{"formula": "orthorhombic Co3 Ni2 Pt1 W2", "sg": "Pmm2, no. 25", "case": "-1.5% uniaxial strain along [001]", "xc": "HSE", "density of states within about 0.2 eV of the Fermi level [states/eV per atom]": 0.438, "energy relative to the unstrained cell [meV/atom]": 2.147, "uniaxial stress, positive in tension [GPa]": -4.269}
{"formula": "hexagonal Ca1 Ga4 Mg1", "sg": "P6/mmm, no. 191", "xc": "GGA-PBEsol", "density of states within about 0.2 eV of the Fermi level [states/eV per atom]": 0.390}
{"formula": "trigonal Co4 Fe3 Ga2", "sg": "P-3m1, no. 164", "xc": "r²SCAN", "density of states within about 0.2 eV of the Fermi level [states/eV per atom]": 0.305, "spin polarisation near the Fermi level [%]": 7.29, "largest spin moment on one atom [μB]": 2.893}
{"formula": "tetragonal Co1 Pd3 Sr2 Zn4", "sg": "P-4m2, no. 115", "xc": "PBEsol+SOC", "density of states within about 0.2 eV of the Fermi level [states/eV per atom]": 0.545, "largest spin moment on one atom [μB]": 0.521, "largest orbital moment on one atom, in size [μB]": 0.047}